RuCp2 adsorbed on bare β-Ga2O3(010) (coverage 0.73 per nm², intact) was studied in r2SCAN+rVV10 (remark: the surface is metastable, as it has a lower form), where its shortest bond from adsorbate Ru to surface Ga equals 2.91 Å, its shortest bond from adsorbate C to surface Ga equals 2.36 Å, its largest change in Ru-C bond length on adsorption equals 0.059 Å and its largest change in C-C bond length on adsorption equals 0.019 Å.